First-principles data

Task: estimate the DFT-PBEsol result for a neutral missing Ge atom (site 5 of 7) in Ge7Si5 [#156] (supercell size: 48 atoms).
Answer: computed E_LUMO − E_HOMO 0.000 eV

Task: estimate the revPBE result for NaCl-type SnSe.
Answer: computed E_LUMO − E_HOMO 0.067 eV

Task: estimate the TPSS result for Ge-site As (next to 3 Ge and 1 Si) in Ge2Si [#156] (biaxially strained by +4.5% in the (0001) plane ({111} in cubic notation), 6.25% replaced by arsenic).
Answer: computed E_LUMO − E_HOMO 0.000 eV

Task: estimate the DFT (LDA) result for Ga substituting for Ge (site 2 of 2) in 4H-Ge [P63/mmc] (12.5% Ga).
Answer: computed E_LUMO − E_HOMO 0.000 eV

Q: What does DFT-PBEsol give for P substituting for Si (site 8 of 10) in SnGeSi10 [Cm] (3.33% P)?
A: The computed E_LUMO − E_HOMO is 0.000 eV.

Task: estimate the r²SCAN+D3(BJ) result for Ga-site Cd (next to 4 Sb) in Ga2In2AsSb3 [#1] (on 1 of 8 sublattice sites).
Answer: computed E_LUMO − E_HOMO 0.000 eV

Q: What does PBEsol+D3 give for Cd-site In in zinc-blende CdO (on 1 of 16 sublattice sites)?
A: The computed E_LUMO − E_HOMO is 0.000 eV.

Q: What does PBE0 give for a neutral missing Li atom (2-fold site) in Li3As [#191] (supercell size: 32 atoms)?
A: The computed E_LUMO − E_HOMO is 0.000 eV, the net magnetic moment of the simulation cell (spin only) is 0.987 μB and the largest on-site spin moment is 0.149 μB.

Task: estimate the HSE06@PBE result for O-site As (3-fold site) in ZrGeO4 [#22] (biaxially strained by +1.5% in the ordered crystal's own (110) plane, 1 out of 20).
Answer: computed E_LUMO − E_HOMO 1.793 eV, net magnetic moment of the simulation cell (spin only) 1 μB and largest on-site spin moment 0.305 μB

Q: What does DFT (r2SCAN) give for a neutral missing Sn atom in ordered Sn0.125Si0.375Ge0.5 [#215] (supercell size: 32 atoms)?
A: The computed E_LUMO − E_HOMO is 0.000 eV.

Q: What does r²SCAN0 give for O-site H (site 3 of 3) in Ti2Ba3O7 [#42] (on 1 of 14 sublattice sites)?
A: The computed E_LUMO − E_HOMO is 0.000 eV.

Q: What does HSE06@PBE give for a neutral Te-on-S antisite in Pb3SnSSe2Te [#47] (supercell size: 32 atoms) (remark: doubtful: the k-points may have missed a band edge, or a crossing of bands)?
A: The computed E_LUMO − E_HOMO is 0.137 eV.